First-principles data

When an O atom (bonded to 2 In and 1 Zn; 3.62 Å from the defect) at interstitial H (charge +1; as a hydroxyl; nearest metals Ga at 2.3 Å, Zn at 2.3 Å, Ga at 2.4 Å, Ga at 2.5 Å and In at 2.8 Å) in amorphous In-Ga-Zn-O (In:Ga:Zn = 1:4:1) is calculated with HSE06 on r2SCAN geometries (remark: such values missed their lab check; a learned potential made the glass), the ¹⁷O NMR quadrupolar coupling parameter C_Q is 5.26 MHz.
When an O atom (bonded to 3 Ga; 2.67 Å from the defect) (the lower in coupling of 2 such) at an O vacancy holding two H (charge +2; as one H on metal and a hydroxyl; the missing O was bonded to 3 Ga; nearest metals Ga at 1.8 Å, Ga at 1.8 Å, Ga at 2.5 Å, Ga at 3.3 Å and Ga at 3.4 Å) in amorphous Ga-Zn oxide (Ga:Zn = 5:1) is calculated with HSE06 on r2SCAN geometries (remark: such values missed their lab check; a learned potential made the glass; the sign means little, as η is near 1), the ¹⁷O NMR quadrupolar coupling parameter C_Q is -3.61 MHz.
When an O atom (bonded to 2 Ga and 2 Zn at 1.92 to 2.14 Å) in amorphous In-Ga-Zn-O (In:Ga:Zn = 1:3:2) (quenched structure 8, no defects) is calculated with LAK on r2SCAN geometries (remark: such values missed their lab check; a learned potential made the glass), the ¹⁷O NMR quadrupolar coupling parameter C_Q is 2.46 MHz.
When an O atom (bonded to 3 Ga; 2.75 Å from the defect) at an O vacancy holding one H (charge -1; as H on metal; the missing O was bonded to 3 Ga; nearest metals Ga at 1.7 Å, Ga at 1.8 Å, Ga at 2.2 Å, Zn at 2.9 Å and Ga at 3.1 Å) in amorphous Ga-Zn oxide (Ga:Zn = 2:1) is calculated with r2SCAN (remark: such values missed their lab check; a learned potential made the glass; metals trap two of the electrons), the ¹⁷O NMR quadrupolar coupling parameter C_Q is 5.86 MHz and the quadrupolar asymmetry parameter ηQ is 0.26.
When an O atom (neighbours Ga at 1.87 Å (which has 4 O), Ga at 1.93 Å (4 O), Ga at 1.95 Å (5 O); 2.26 Å from the defect) at an O vacancy (charge 0; the missing O was bonded to 1 In and 2 Ga; nearest metals Ga at 1.6 Å, Ga at 2.1 Å, In at 2.2 Å, Ga at 3.0 Å and Ga at 3.3 Å) in amorphous In-Ga-O with In:Ga = 1:5 is calculated with HSE06 on r2SCAN geometries (remark: such values missed their lab check; a learned potential made the glass), the ¹⁷O NMR quadrupolar coupling parameter C_Q is 5.75 MHz and the quadrupolar asymmetry parameter ηQ is 0.52.
We ran LAK on r2SCAN geometries on an O atom (neighbours Zn at 1.85 Å (which has 4 O), Zn at 1.91 Å (4 O), Zn at 1.94 Å (4 O); 3.01 Å from the defect) at an O vacancy holding one H (charge -1; as H on metal; the missing O was bonded to 2 In, 1 Ga and 1 Zn; nearest metals In at 2.0 Å, In at 2.2 Å, Zn at 2.5 Å, Ga at 3.0 Å and Zn at 3.1 Å) in amorphous In-Ga-Zn-O (In:Ga:Zn = 2:1:3) (remark: such values missed their lab check; a learned potential made the glass; metals trap two of the electrons, and in HSE06 such forms are almost never as stable as charge +1) and found that its ¹⁷O NMR quadrupolar coupling parameter C_Q is 5.48 MHz and its quadrupolar asymmetry parameter ηQ is 0.28.
When an O atom (bonded to 4 In; 2.65 Å from the defect) at interstitial H (charge -1; as H on metal; nearest metals In at 1.7 Å, Zn at 1.8 Å, In at 2.1 Å, In at 3.3 Å and In at 3.4 Å) in amorphous In-Zn-O with In:Zn = 2:1 is calculated with LAK on r2SCAN geometries (remark: such values missed their lab check; a learned potential made the glass; usually not the lowest form at this charge), the ¹⁷O NMR quadrupolar coupling parameter C_Q is -2.03 MHz.
We ran r2SCAN on an O atom (bonded to 4 In; 3.58 Å from the defect) at an O vacancy (charge +2; the missing O was bonded to 2 In and 1 Ga; nearest metals In at 2.3 Å, Ga at 2.3 Å, In at 2.4 Å, Ga at 3.2 Å and In at 3.4 Å) in amorphous In-Ga-O with In:Ga = 3:1 (remark: such values missed their lab check; a learned potential made the glass; includes a lasting rearrangement of the glass; the sign means little, as η is near 1) and found that its ¹⁷O NMR quadrupolar coupling parameter C_Q is 1.97 MHz and its quadrupolar asymmetry parameter ηQ is 0.98.
We ran r2SCAN with semicore states on an O atom (bonded to 2 Ga and 2 Zn at 1.84 to 2.20 Å) in amorphous Ga-Zn oxide (Ga:Zn = 1:1) (defect-free, quenched sample 7) (remark: such values missed their lab check; a learned potential made the glass; the sign means little, as η is near 1) and found that its ¹⁷O NMR quadrupolar coupling parameter C_Q is 2.85 MHz.
When an O atom (bonded to 2 In and 1 Ga; 3.87 Å from the defect) at an O vacancy holding one H (charge -1; as H on metal; the missing O was bonded to 4 In; nearest metals In at 2.2 Å, In at 2.3 Å, In at 2.5 Å, In at 2.6 Å and Ga at 3.5 Å) in amorphous In-Ga-Zn-O (In:Ga:Zn = 3:1:1) is calculated with r2SCAN (remark: such values missed their lab check; a learned potential made the glass; it may ionize in a larger cell; metals trap two of the electrons, and in HSE06 such forms are almost never as stable as charge +1), the ¹⁷O NMR quadrupolar coupling parameter C_Q is -3.37 MHz and the quadrupolar asymmetry parameter ηQ is 0.73.
When an O atom (bonded to 2 In and 2 Ga at 1.95 to 2.31 Å) in amorphous In-Ga-O with In:Ga = 2:1 (quenched structure 5, no defects) is calculated with r2SCAN with semicore states (remark: such values missed their lab check; a learned potential made the glass), the ¹⁷O NMR quadrupolar coupling parameter C_Q is 3.11 MHz.
When an O atom (bonded to 3 In; 1.79 Å from the defect) at an O vacancy (charge +2; the missing O was bonded to 4 In; nearest metals In at 2.2 Å, In at 2.4 Å, In at 2.5 Å, In at 2.5 Å and In at 3.0 Å) in amorphous In-Ga-Zn-O (In:Ga:Zn = 3:2:1) is calculated with HSE06 on r2SCAN geometries (remark: such values missed their lab check; a learned potential made the glass), the ¹⁷O NMR quadrupolar coupling parameter C_Q is 4.90 MHz.
When an O atom (bonded to 3 Ga; 3.08 Å from the defect) at interstitial H (charge -1; as H on metal; nearest metals Ga at 1.7 Å, Ga at 1.9 Å, In at 3.3 Å, Ga at 3.4 Å and Ga at 3.4 Å) in amorphous In-Ga oxide (In:Ga = 1:2) is calculated with LAK on r2SCAN geometries (remark: such values missed their lab check; a learned potential made the glass; usually not the lowest form at this charge), the ¹⁷O NMR quadrupolar coupling parameter C_Q is 5.02 MHz.
We ran r2SCAN on an O atom (bonded to 1 In, 1 Ga and 1 Zn; 3.33 Å from the defect) at an O vacancy with one H 2.7 Å away (charge -1; as H on metal; the missing O was bonded to 1 In and 2 Zn; the metals nearest to the vacant site are Zn at 1.2 Å, Zn at 1.8 Å, In at 2.3 Å, Ga at 2.9 Å and Ga at 2.9 Å) in amorphous form of InGaZnO4 (remark: such values missed their lab check; a learned potential made the glass; metals trap two of the electrons, and in HSE06 such forms are almost never as stable as charge +1) and found that its ¹⁷O NMR quadrupolar coupling parameter C_Q is 4.73 MHz and its quadrupolar asymmetry parameter ηQ is 0.57.
When an O atom (bonded to 2 In and 1 Ga; 3.90 Å from the defect) at interstitial H (charge -1; as a hydroxyl; nearest metals Zn at 2.4 Å, In at 2.5 Å, Zn at 2.7 Å, In at 2.9 Å and In at 3.0 Å) in amorphous In-Ga-Zn-O (In:Ga:Zn = 2:1:2) is calculated with HSE06 on r2SCAN geometries (remark: such values missed their lab check; a learned potential made the glass; it may ionize in a larger cell; metals trap two of the electrons, and in HSE06 such forms are almost never as stable as charge +1), the ¹⁷O NMR quadrupolar coupling parameter C_Q is 5.52 MHz.
When an O atom (bonded to 2 In, 1 Ga and 1 Zn at 1.84 to 2.25 Å) in amorphous In-Ga-Zn-O (In:Ga:Zn = 2:3:1) (quenched structure 4, no defects) is calculated with LAK on r2SCAN geometries (remark: such values missed their lab check; a learned potential made the glass), the ¹⁷O NMR quadrupolar coupling parameter C_Q is 1.68 MHz.
We ran HSE06 on r2SCAN geometries on an O atom (bonded to 1 Ga and 2 Zn; 2.81 Å from the defect) at interstitial H (charge -1; as H on metal; nearest metals Zn at 1.7 Å, Zn at 1.7 Å, Zn at 2.6 Å, Ga at 2.7 Å and Zn at 2.7 Å) in amorphous Ga-Zn-O with Ga:Zn = 1:2 (remark: such values missed their lab check; a learned potential made the glass; usually not the lowest form at this charge) and found that its ¹⁷O NMR quadrupolar coupling parameter C_Q is 5.55 MHz.
We ran HSE06 on r2SCAN geometries on an O atom (bonded to 1 In and 2 Zn; 2.73 Å from the defect) at interstitial H (charge -1; as H on metal; nearest metals Zn at 1.6 Å, Zn at 1.7 Å, Zn at 2.7 Å, In at 2.9 Å and Zn at 3.2 Å) in amorphous In-Zn-O with In:Zn = 1:3 (remark: such values missed their lab check; a learned potential made the glass; usually not the lowest form at this charge; includes a lasting rearrangement of the glass) and found that its ¹⁷O NMR quadrupolar coupling parameter C_Q is -3.52 MHz.
We ran HSE06 on r2SCAN geometries on an O atom (bonded to 4 In; 2.64 Å from the defect) at interstitial H (charge -1; as H on metal; nearest metals In at 1.8 Å, In at 2.3 Å, In at 2.5 Å, In at 3.1 Å and In at 3.1 Å) in amorphous In-Zn-O with In:Zn = 5:1 (remark: such values missed their lab check; a learned potential made the glass; usually not the lowest form at this charge; includes a lasting rearrangement of the glass; the sign means little, as η is near 1) and found that its ¹⁷O NMR quadrupolar coupling parameter C_Q is 1.31 MHz.
We ran r2SCAN with semicore states on an O atom (bonded to 3 Ga at 1.85 to 2.03 Å) in amorphous form of Ga2O3 (quenched structure 6, no defects) (remark: such values missed their lab check; a learned potential made the glass) and found that its ¹⁷O NMR quadrupolar coupling parameter C_Q is 3.86 MHz.